First-principles data

compound; space group; case; method; remark; result
Zn5OSe4; I-4m2; -; MACE-MPA-0+D3(BJ) (machine-learned potential); without LO-TO splitting; highest zone-center phonon 362 cm-1
ZnPSe2S; P-1; -; MACE-MPA-0+D3(BJ) (machine-learned potential); -; formation energy -0.38 eV/atom
Ga2Al2N3P; Cmm2; under biaxial strain of +1.5% in the (001) plane, other dimensions fixed; HSE06; -; calculated smallest direct gap 0.925 eV
In4Ga3As7; R3m; -; HSE06; -; calculated band gap 0.44 eV
Mn3PtC; P-4m2; -; SevenNet-0 (machine-learned potential); doubtful; formation energy -0.12 eV/atom
ZrTiSi2; Pmc21; -; SevenNet-l3i5 (machine-learned potential); -; bulk modulus 143 GPa
CdIn2SnO6; R3; -; PBEsol; -; "hole mass (harmonic mean over directions) 1.931 m_e; shear modulus (Hill average) 55.18 GPa; Young's modulus (Hill average) 148.2 GPa; elastic constant C11 266.5 GPa; elastic constant C12 147.2 GPa"
Ba3La2Y2O9; R3; -; MACE-MPA-0 (machine-learned potential); -; volume 18.9 Å³/atom
Ba2TaSnO6; P4/mmm; +0.75% uniaxial strain along [110]; HISS; -; "density of states within about 0.2 eV of the Fermi level 0.082 states/eV per atom; energy relative to the unstrained cell 0.573 meV/atom; uniaxial stress, positive in tension 1.804 GPa"
YRuAl2; Cmcm; using the YCoAl2 cell parameters; PET-OMat-S (machine-learned potential); -; lowest optical phonon at the zone centre (negative if imaginary) 101.3 cm⁻¹
Ag5Sn; C2; -; r2SCAN; -; lowest optical phonon at the zone centre (negative if imaginary) 63.86 cm⁻¹
Sr2CAs2BrI; Cm; -; r2SCAN; -; static dielectric constant 11.4
Sc2InGaN4; Cmmm; ε_biax = +1.2% in the (100) plane; PBEsol; -; volume 11.3 Å³/atom
SnGeSi6; P-42m; -1.2% biaxial strain in the (001) plane; r2SCAN; -; lowest optical phonon at the zone centre (negative if imaginary) 90.69 cm⁻¹
Hg4Se3Te; R3m; ε_biax = +2.4% in the (11-20) plane; Stillinger-Weber (force field); -; "energy relative to the unstrained cell 7.510 meV/atom; mean in-plane stress, positive in tension 1.671 GPa"
ZnCd2; Fm-3m; -; HSE06; doubtful; "density of states within about 0.2 eV of the Fermi level 0.323 states/eV per atom; mean Fermi velocity 14.10 10⁵ m/s"
Janus SnSSe; -; +2% [11-20] uniaxial strain; r2SCAN+D3(BJ); -; "lattice constant a 3.748 Å; lattice constant c 6.046 Å; density 5.125 g/cm³; mean distance to the nearest neighbour 2.614 Å; shortest distance from Sn to its first shell of neighbours 2.584 Å; longest distance from Sn to its first shell of neighbours 2.699 Å"
TiHfSb; I4/mmm; -; r2SCAN; -; density of states within about 0.2 eV of the Fermi level 0.901 states/eV per atom
HfZrCoNi; Amm2; -; HSE12s; without LO-TO splitting; highest zone-center phonon 236 cm-1
Ca3Mg3In2; P-62m; -; PBEsol+D3; doubtful; density of states within about 0.2 eV of the Fermi level 0.559 states/eV per atom
Ti2Ag2NiCuZn2; P-4m2; -; r2SCAN; -; "density 8.119 g/cm³; mean distance to the nearest neighbour 2.640 Å; mean distance from the Ag site to its 8 nearest neighbours 2.657 Å"
SrNi2Al3; P6/mmm; -; LDA; -; density of states within about 0.2 eV of the Fermi level 0.814 states/eV per atom
PbFCl-type LaSeF; P4/nmm; -; PET-MAD-S 1.6 (machine-learned potential); -; formation energy -3.36 eV/atom
Zr4PdAg; P4/mmm; -; PET-OMat-S (machine-learned potential); -; bulk modulus 104 GPa
Ag2ZnGa; Cmmm; -; PBEsol; without LO-TO splitting; highest zone-center phonon 183 cm-1
TiV2Ru; F-43m; at 3 GPa; HISS; -; calculated band gap 0.00 eV
Al4P2AsSb; I-4; -; PBEsol; -; "hole mass (harmonic mean over directions) 0.367 m_e; shear modulus (Hill average) 38.99 GPa; Young's modulus (Hill average) 99.35 GPa; elastic constant C11 109.1 GPa; elastic constant C12 55.20 GPa"
BaZrAsPO8; Cm; ε_biax = -0.8% in the (001) plane; mBJ; -; calculated band gap 5.29 eV
LiCdPSe4; I-4; -; optB88-vdW; -; "hole mass (harmonic mean over directions) 0.778 m_e; shear modulus (Hill average) 9.41 GPa; Young's modulus (Hill average) 24.97 GPa; elastic constant C11 35.25 GPa; elastic constant C12 14.16 GPa"
CsRb3Sr2Ca2As4; Fmm2; -; PBEsol; -; bulk modulus 21 GPa
In3Ga2AsBi4; R3m; using the In3Ga2AsSb4 cell parameters; HSE06; -; calculated band gap 0.00 eV
AlInP2; Cm; -; r2SCAN; -; bulk modulus 79 GPa